formula & system & theory & remark & ΔΔE_TS (covered − clean, each vs. gas phase) [eV] \\
\hline
reaction RhCp(CO)2* → Rh(CO)2* + (Cp)* on Rh(111) precovered with 5.7 NH per nm² & 1.57 nm² cell & r2SCAN+rVV10//rev-vdW-DF2 & the same calculation in rev-vdW-DF2 missed its lab check on clean surfaces' barriers; the barrier may be too high, as the path starts above the reactants' lowest state; DFT didn't follow the whole path; the slab's lower magnetic state isn't used; the clean surface's value is doubtful; it binds differently on the clean surface & 1.28 \\
reaction Ru(C2H5)Cp(CO)2* + O* → Ru(C2H4)Cp(CO)2* + OH* on Ru(0001) precovered with 7.5 O per nm² & 1.59 nm² cell & rev-vdW-DF2 & this method missed its lab check on clean surfaces' barriers; the clean surface's cell may differ in width & 1.69 \\
reaction MoH2Cp2* → MoH2(Cp)* + (Cp)* on Mo(110) precovered with 6.8 O per nm² & 1.75 nm² cell & RPBE//rev-vdW-DF2 & the clean surface was searched harder than the layer; the clean surface's value is doubtful & 1.66 \\
surface reaction CH₃CCHCCH₃(a) → CH₃CCHCCH₂(a) + H(a) on the Al termination of θ-CuAl₂(001) in the presence of preadsorbed O (10.9 atoms per nm²) & 1.46 nm² cell & RPBE//rev-vdW-DF2 & the layer has a lower arrangement that the search missed; the barrier may be too high, as the path starts above the reactants' lowest state; the surface itself rearranges; the layer rearranges into a higher form than its reference, and a lower one may exist; may include a further rebuilding of the surface & 2.10 \\
reaction Ni(tmeda)Cl2* → Ni(CH3N(CH2)CH2CH2N(CH3)CH3)Cl2* + H* on Ni/Si-terminated NiSi(111) precovered with 2.6 Si per nm² & 1.54 nm² cell, tmeda: tetramethylethylenediamine & rev-vdW-DF2 & this method missed its lab check on clean surfaces' barriers; it binds differently on the clean surface & 0.64 \\
reaction AlH3(N(CH3)3)* → AlH2(N(CH3)3)* + H* on Ir(111) precovered with 11.6 F per nm² & 1.03 nm² cell & rev-vdW-DF2 & this method missed its lab check on clean surfaces' barriers; the saddle has no imaginary mode on a rigid slab; the clean surface's value is doubtful & -2.13 \\
reaction AlH3(N(CH3)3)* → AlH3* + N(CH3)3* on Al/Ni-terminated NiAl(110) precovered with 4.3 CO per nm² & 0.94 nm² cell & r2SCAN+rVV10//rev-vdW-DF2 & the same calculation in rev-vdW-DF2 missed its lab check on clean surfaces' barriers; the clean surface's value is doubtful & -0.03 \\
reaction H2* → 2 H* on Si-terminated CoSi2(111) precovered with 13.5 Si per nm² & 1.12 nm² cell & RPBE//rev-vdW-DF2 & the saddle has no imaginary mode on a rigid slab; the clean surface was searched harder than the layer; the clean surface's value is doubtful & 0.14 \\
Si₃H₈* → SiH₃SiH₂SiH₂* + H* on Si-terminated C54-TiSi₂(111) (8.8 preadsorbed Si/nm²) & 1.36 nm² cell & optB88-vdW//rev-vdW-DF2 & the same calculation in rev-vdW-DF2 missed its lab check on clean surfaces' barriers; it binds differently on the clean surface & 0.71 \\
the reaction Si3H8* → SiH3SiH2SiH2* + H* on Si-terminated tetragonal MoSi2(112) precovered with 12.1 O per nm² & 1.24 nm² cell & rev-vdW-DF2 & this method missed its lab check on clean surfaces' barriers; the layer has a lower arrangement that the search missed; the surface itself rearranges; may include a further rebuilding of the surface; the saddle is mainly another motion than the bond's breaking; it binds differently on the clean surface & 0.23 \\